Simulation summary

GGA-PBEsol gives Zn3S2Te (I-4m2, no. 119) (remark: doubtful) a mean high-frequency relative permittivity of 7.281 and an isotropically averaged refractive index n(λ → ∞) of 2.698.
HSE gives SrRh2P2 (P3221, no. 154) (remark: doubtful) a m_h* (harmonic average over directions) of 0.527 m₀.
PET-OMAD-S (machine-learned potential) predicts that Ca4TeSeF4 (Cmmm, no. 65) (+3% biaxial strain in the (001) plane) has a mean atomic volume of 18.6 Å³/atom.
MACE-MPA-0 (machine-learned potential) gives ZrGeO4 (Cmmm, no. 65) (+0.75% biaxial strain in the (001) plane) a strain-induced change in total energy of 1.223 meV/atom and an average of the two in-plane principal stresses (tension taken as positive) of 2.248 GPa.
TM gives Ta4Zr2C3 (P31m, no. 157) a mean atomic volume of 14.6 Å³/atom.
GGA-PBEsol predicts that AlB2As3 (I-4m2) (at 7.5 GPa) has a mean atomic volume of 15.5 Å³/atom.
DFT-LDA gives ReNCl4 (I4) (remark: without LO-TO splitting) a top zone-centre optical mode of 979 cm-1.
In the lab, GaAs0.75Sb0.25 (alloy, F-43m) shows a band gap of 1.08 eV (film, 300 K, photoemission). r2SCAN0 predicts that Ga4As3Sb (P-4m2, no. 115) has a theoretical band gap E_g of 1.88 eV.
r²SCAN gives YCo2B2 (Fddd, no. 70) a heat of formation of -0.49 eV/atom.
MN12-L gives Cu3VSSe3 (R3m, no. 160) a m_h* (harmonic average over directions) of 0.616 m₀.
N12 gives Zn2Hg2SeS2Te (Pm, no. 6) a mean atomic volume of 25.4 Å³/atom.
PET-OMat-S (machine-learned potential) predicts that In4Al2AsSb5 (P3m1, no. 156) (+1% biaxial strain in the (0001) plane) has a mean atomic volume of 33.7 Å³/atom.
AFQMC predicts that NaLiZnS2 (P3m1) has a crystal binding energy relative to isolated atoms of 3.320 eV/atom.
HSE gives Na2GeN2 (I4/mmm, no. 139) (-0.75% biaxial strain in the (100) plane) a lowest optical phonon frequency at Γ (imaginary shown as negative) of 91.46 cm-1.
PBEsol+D3(BJ) gives B5P2AsBi2 (C2, no. 5) (at 10 GPa) a mean atomic volume of 13.6 Å³/atom.
GGA-PBEsol predicts that Fe3Al (Fm-3m) (+1.2% biaxial strain in the (111) plane) (remark: without LO-TO splitting) has a top zone-centre optical mode of 370 cm-1.
optB86b-vdW gives Hf2Mn3Fe (R-3m, no. 166) an electronic density of states near the Fermi level (within about 0.2 eV) of 0.975 states/eV per atom, a spin polarisation in the vicinity of the Fermi level of 4.68 % and a highest spin magnetic moment among all atomic sites of 1.437 Bohr magnetons.
r²SCAN gives BaSr3Co2Pd2N2 (Fmmm, no. 69) (-0.5% biaxial strain in the (010) plane) a mean atomic volume of 20.7 Å³/atom.
DFT-LDA predicts that SrPbHf2S4O2 (Imm2, no. 44) (remark: doubtful: it includes the strain energy of another functional's geometry) has a heat of formation of -2.16 eV/atom.
PET-OMat-S (machine-learned potential) gives V5Ge (Cmmm, no. 65) a modulus of rigidity (Hill average) of 56.82 GPa, a Young's modulus E in the Hill approximation of 154.0 GPa, a Poisson's ratio (Voigt–Reuss–Hill average) of 0.355, a polycrystalline longitudinal sound velocity of 6.143 km/s, an isotropic aggregate V_S of 2.915 km/s and an elastic-constant Debye temperature T_D of 409.6 K.
PET-MAD-S 1.6 (machine-learned potential) predicts that Ga2PSb (Pmc21, no. 26) has a heat of formation of -0.31 eV/atom.
r²SCAN gives TaIrRhAl (R3m) a theoretical band gap E_g of 0.00 eV.
HSE gives Ba2AgAuSb2 (Pc, no. 7) (+1% uniaxial strain along [100], other dimensions held) a theoretical min. direct gap of 0.446 eV.
GGA-PBEsol gives Cs2CaCd2Se4 (C2/m, no. 12) (-3% biaxial strain in the (010) plane) a total (electronic + ionic) dielectric constant of 10.7.
GW (G0W0@HSE06) predicts that Ga3AlAs3Sb (R3m) has a theoretical min. direct gap of 1.147 eV.
PET-OMat-S (machine-learned potential) predicts that A15 Cr3Si (-2.4% biaxial strain in the (110) plane) has a strain-induced change in total energy of 21.20 meV/atom and an average of the two in-plane principal stresses (tension taken as positive) of -12.85 GPa.
PET-MAD-S 1.6 (machine-learned potential) gives BaAlSiN3 (P21, no. 4) a lowest optical phonon frequency at Γ (imaginary shown as negative) of 110.7 cm-1.
HSE gives TaC2 (P6/mmm) a mean atomic volume of 9.0 Å³/atom.
Measurements on InSe (γ, R3m) find a thermal conductivity of 8.5 W/(m K) (in the basal plane) and a thermal conductivity of 0.76 W/(m K) (along c). PET-OMAD-S+D3(BJ) (machine-learned potential) gives ε-InSe (P-6m2) a Tr(κ_L)/3 at 300 K of 5.664 W/m·K, a 300 K lattice thermal conductivity (LTC) transverse to the c axis of 7.697 W/m·K, a lattice thermal conductivity κ_L along c at 300 K of 1.597 W/m·K and an average lattice thermal conductivity of the isotopically pure crystal at 300 K of 5.762 W/m·K.
r²SCAN predicts that Hf2PdPt3 (P4mm, no. 99) has a heat of formation of -1.06 eV/atom.
r²SCAN predicts that Cd4HgTe5 (Imm2) has a heat of formation of -0.49 eV/atom.
HSE gives YPd5Sb (P4/mmm, no. 123) an electronic density of states near the Fermi level (within about 0.2 eV) of 0.216 states/eV per atom, a modulus of rigidity (Hill average) of 47.41 GPa, a Young's modulus E in the Hill approximation of 127.1 GPa, a single-crystal elastic constant C11 of 179.4 GPa, a single-crystal elastic constant C12 of 102.8 GPa and a single-crystal elastic constant C13 of 112.2 GPa.